Computed values

[PBEsol] orthorhombic HfO₅Sc₂ (space group Cmcm, orthorhombic): hole mass (harmonic mean over directions) = 1.559 m_e, shear modulus (Hill average) = 65.55 GPa, Young's modulus (Hill average) = 173.9 GPa, Poisson's ratio (Hill average) = 0.326, longitudinal speed of sound in a polycrystal = 6.828 km/s